DFT results

r2SCAN+DMFT at 600 K with a fixed double counting, paramagnetic, with an assumed rate for phonons predicts that V7Fe17Ga8 (space group I4mm) (double counting: fixed, bands: r2scan, kelvin: 600) (remark: sensitive to the assumed scattering) has a thermopower S (DMFT, PM phase, 600 K) of -21 uV/K.